{"formula": "Nb-Ru-Al compound NbRu4Al3", "sg": "Pmmm", "xc": "r2SCAN", "a-axis lattice constant [Å]": 3.069, "cell length b [Å]": 4.282, "c lattice constant [Å]": 8.488, "ρ [g/cc]": 8.607, "mean nearest-neighbour distance [Å]": 2.601}
{"formula": "Cd2SSe", "sg": "I-42d", "xc": "PBEsol", "formation enthalpy [eV atom⁻¹]": -0.60}